Crystal & Space group & Theory & Volume [Å3/atom] \\
\hline
ThKRbBr$_6$ & #163 & r2SCAN+rVV10 & 41.2 \\
TlRb$_5$F$_6$ & #12 & DFT-r2SCAN & 22.2 \\
Pt$_2$Pd$_5$Ni$_4$ & #12 & DFT-r2SCAN & 13.7 \\
Ag$_3$SbBr$_2$Cl$_6$ & #12 & r2SCAN+rVV10 & 25.5 \\
ZnCuIrBa & #160 & DFT-r2SCAN & 22.7 \\
Ge$_2$IrTe$_2$Se$_2$ & #12 & r2SCAN+rVV10 & 24.2 \\
In$_3$Ag$_2$Ti$_3$ & #71 & DFT-r2SCAN & 18.6 \\
VNbSrO$_6$ & #143 & DFT-r2SCAN & 13.7 \\